cubic La3Bi5O12 [I-43m, cubic]
functional: DD-RSH-CAM with spin-orbit coupling
calculated bandgap difference (lowest direct − fundamental, DD-RSH-CAM): 0.01 eV

triclinic Mg4NiV3P16O48 [P-1, triclinic]
functional: r²SCAN+U
remark: the magnetic order is undecided
maximum on-site magnetic moment: 2.25 Bohr magnetons
J_s: 0.07 T
ferromagnetic stabilization energy relative to the lowest competing magnetic order: -1 meV per magnetic atom

hexagonal Ge2MoN4 [P6_3/mmc, hexagonal]
functional: r2SCAN
minimum anti-site pair energy: 7.18 eV

tetragonal ordered Ba0.5Sr0.5Be2N2(001) slab [P4/mbm, tetragonal]
functional: r²SCAN+rVV10
EA (semi-local DFT): -0.60 eV
ionization potential (semilocal DFT): 1.23 eV

cubic KBaSnTaO6 [F-43m, cubic]
functional: a calculation of effective masses (r²SCAN on HSE06's structure, without spin-orbit coupling)
separation ΔE between the top valence band and the next lower band at the hole band edge: 0.00 eV

PaHfMoRe3 [P63mc]
functional: r2SCAN
total magnetic moment per atom: 0.0 μB/atom

rhombohedral Na8HfSi6O18 [R-3m, rhombohedral]
functional: r2SCAN
total magnetic moment per atom: 0.0 μB/atom

LiBa7Ir8F48 [P1]
functional: r2SCAN
remark: the magnetic order is undecided
maximum on-site magnetic moment: 0.66 Bohr magnetons
J_s: 0.11 T
magnitude of the spin polarisation P at the Fermi energy: 100 %
ferromagnetic stabilization energy relative to the lowest competing magnetic order: 0.0 meV per magnetic atom